First-principles data

[r²SCAN] CaMg6Cu6 (C2/m), neutral V_{Mg} center (site 3 of 3), 26-site supercell, all Δμ = 0 relative to the elemental phases: E_f = 1.05 eV
[optPBE-vdW] Ti3Rh2In3 (P-62m), neutral Ti_{In} center, 24-site supercell, all Δμ = 0 relative to the elemental phases (remark: doubtful: it includes the strain energy of another functional's geometry): E_f = 0.52 eV
[PET-MAD-S 1.6 (machine-learned potential)] Pb2SnS2Se (P1), neutral Sn_{i} center, 36-site supercell, all Δμ = 0 relative to the elemental phases: E_f = 1.90 eV
[PET-OMat-S+D3(BJ) (machine-learned potential)] Ga2Al2As3Sb (Cm), neutral V_{Ga} center (site 1 of 4), 48-site supercell, all Δμ = 0 relative to the elemental phases: E_f = 3.22 eV